Simulation summary

The reaction O-H* + HfCp2Cl2 → O-Hf(C5H5)Cl2* + CpH (HfCp2Cl2 = dichlorobis(cyclopentadienyl)hafnium) at a full inhibitor layer of (dimethylamino)trimethylsilane (bound by SiMe3(NMe2) + H* → SiC3H9* + C2H7N; 2.8 per nm²), less one molecule per cell, on amorphous SiO2 with 4.1×10¹⁴ OH/cm² (supercell area 1.45 nm², p_gas = 10 Pa) was studied in transition-state theory on r2SCAN+rVV10 (remark: not checked against measurements; one patch of a glass that a learned potential made; the slab has a lower form; with estimated vibrations), where its log10 of the net rate per site in s⁻¹, ignoring competing reactions (150 °C) equals -16.8, its log10 of the net rate per site in s⁻¹, ignoring competing reactions (250 °C) equals -14.2 and its log10 of the net rate per site in s⁻¹, ignoring competing reactions (350 °C) equals -12.5. Within ωB97M(2)//PBE0-D3(BJ), the gas-phase reaction SiH4 → SiH2 + H2 (remark: the same calculation in ωB97M-V missed its lab check) is found to have an activation enthalpy at 298 K (one step) of 243.5 kJ/mol. γ-TiAl (space group P4/mmm) was studied in PBEsol + Boltzmann transport (remark: the same calculation in r2SCAN missed its lab check), where its phonon-limited resistivity at 295 K (along a) equals 16.0 μΩ cm, its phonon-limited resistivity at 295 K (along c) equals 29.0 μΩ cm and its phonon-limited resistivity at 295 K (averaged over directions) equals 18.8 μΩ cm. Within HSE06 on r2SCAN geometries, an O atom (bonded to 2 In and 1 Ga; 3.97 Å from the defect) at interstitial H (charge +1; as a hydroxyl; nearest metals Ga at 2.4 Å, In at 2.7 Å, Ga at 2.8 Å, Zn at 2.9 Å and In at 3.5 Å) in amorphous InGaZnO4 of low density (5.53 g/cm³) (remark: such values missed their lab check; a learned potential made the glass) is found to have a quadrupole coupling C_Q of ¹⁷O of 4.33 MHz. Within DFT (r2SCAN), clean RuAl(110) surface (CsCl-type structure) (minimal surface repeat unit) is found to have a relaxation of the top interlayer spacing (negative if it contracts) of -1.0 %. SiHN(CH3)2(ads) → N(CH3)2(ads) + SiH(ads) on Mo(110) was studied in harmonic transition-state theory on optB88-vdW//rev-vdW-DF2 (remark: the same calculation in rev-vdW-DF2 missed its lab check on barriers), where its log10 of the forward rate constant in s⁻¹ (200 °C) equals 7.9, its log10 of the forward rate constant in s⁻¹ (300 °C) equals 8.6, its log10 of the forward rate constant in s⁻¹ (400 °C) equals 9.1 and its log10 of the backward rate constant in s⁻¹ (300 °C, per site at unit coverages) equals 6.0. freestanding monolayer 2H-WSe2 under 2% biaxial tension with one W vacancy was studied in r2SCAN+rVV10 (remark: such values missed their lab check), where its transition level above valence band (+1/0) equals -0.06 eV, its transition level below conduction band (+1/0) equals 1.51 eV, its transition level relative to the vacuum level (+1/0) equals -5.49 eV, its transition level above valence band (0/-1) equals 0.92 eV, its transition level below conduction band (0/-1) equals 0.53 eV and its transition level relative to the vacuum level (0/-1) equals -4.52 eV. CaGa2Al2 (space group I4/mmm) (r2SCAN structure) was studied in DFT-PBEsol, where its mean Fermi velocity equals 7.89 ×10⁵ m/s. Within LAK ΔSCF on r2SCAN geometries, a Ga atom (neighbours O at 1.88, 1.90, 1.93 and 2.03 Å; H at 1.66 Å; nearest metal Zn at 2.89 Å; 1.66 Å from the defect) at an O vacancy holding two H (charge 0; as two H on metals; the missing O was bonded to 3 In and 1 Ga; nearest metals Ga at 1.8 Å, In at 2.3 Å, In at 2.7 Å, In at 2.7 Å and In at 3.4 Å) in amorphous In-Ga-Zn-O (In:Ga:Zn = 3:1:1) (remark: not checked against measurements; a learned potential made the glass) is found to have a core-level Ga 2p binding-energy shift (relative to its element's mean in the defect-free film) of -0.15 eV. an isolated neutral N–Zn atom pair (lowest-energy electronic solution found) was studied in scalar-relativistic r2SCAN, where its energy of the next electron configuration found above the lowest (0.4 Å apart) equals 0.36 eV, its energy of the next electron configuration found above the lowest (0.5 Å apart) equals 0.88 eV, its energy of the next electron configuration found above the lowest (0.6 Å apart) equals 0.23 eV, its energy of the next electron configuration found above the lowest (0.7 Å apart) equals 0.28 eV, its energy of the next electron configuration found above the lowest (0.8 Å apart) equals 0.49 eV and its energy of the next electron configuration found above the lowest (0.9 Å apart) equals 0.38 eV. the gas-phase dissociative ionization e⁻ + BMe2(OEt) → BMe2⁺ + OEt + 2 e⁻ was studied in ωB97M-V//ωB97X-D3(BJ) (remark: not checked against measurements; a structure keeps a stray imaginary mode), where its thermochemical threshold energy at 0 K equals 11.70 eV. Within DFT (r2SCAN), S substituting for Co at the coincidence interface of Si-terminated CoSi2(111) with Si-terminated 3C-SiC(111) (minimum-energy site, areal solute density 1/1.10 nm⁻², commensurate 9:13 surface cells, θ = 13.9°, ε(SiC) = 1.5%, 1.5%) (remark: an idealized interface, with no sites tried inside the SiC) is found to have a shortest S-Si distance from the solute of 2.33 Å, a Bader charge of the S solute of -1.40 e and a Voronoi volume of the S solute of 15.0 Å³. C on Se's site in wurtzite CdSe (space group P63mc) (in the growth that favours it most, with chemical potentials relative to the elements of 0 eV for C and -1.45 eV for Se) was studied in r2SCAN+rVV10 with HSE06 band edges (remark: not checked against measurements), where its formation energy with Fermi level at valence band top (charge +3) equals 4.49 eV, its formation energy with Fermi level at valence band top (charge +2) equals 4.50 eV, its formation energy with Fermi level at valence band top (charge +1) equals 4.88 eV, its formation energy with Fermi level at valence band top (charge 0) equals 5.01 eV, its formation energy with Fermi level at valence band top (charge -1) equals 5.71 eV and its formation energy with Fermi level at valence band top (charge -2) equals 7.22 eV. wurtzite Al0.67Sc0.33N with Be on 6.25% of the cation sites and compensating vacancies on 2.08% of the N sites (stress-free, Al29Sc16Be3N47 SQS supercell, one configuration) was studied in r2SCAN+rVV10 (remark: this method missed its lab check), where its optical permittivity perpendicular to c equals 5.02 and its optical permittivity along c equals 5.28. NbRh (space group Pmma) ((011) top surface, current in that plane and perpendicular to [01-1], single crystal with fully diffuse surfaces) was studied in PBEsol + a Boltzmann size-effect model (remark: not checked against measurements; its bulk resistivity comes from a calculation that missed its lab check; the lattice has imaginary phonons at 295 K in one or more functionals), where its thin-film resistivity at 295 K (5 nm thick) equals 60.2 μΩ cm, its thin-film resistivity at 295 K (10 nm thick) equals 54.4 μΩ cm and its thin-film resistivity at 295 K (20 nm thick) equals 51.6 μΩ cm. atomic Cl adsorbed on bare rutile TiO2(110) (coverage 0.87 per nm²) was studied in r2SCAN+rVV10 (remark: a self-trapped state could be lower; the gap nearly closes, so it's sensitive to the cell and method; a bond of the surface opens), where its deformation energy of the surface equals 1.81 eV, its interaction energy of the deformed adsorbate and surface equals -2.69 eV, its nonlocal dispersion term of the adsorption energy equals -0.14 eV, its zero-point energy change on adsorption equals 0.03 eV and its highest harmonic wavenumber of the adsorbate equals 413 cm-1.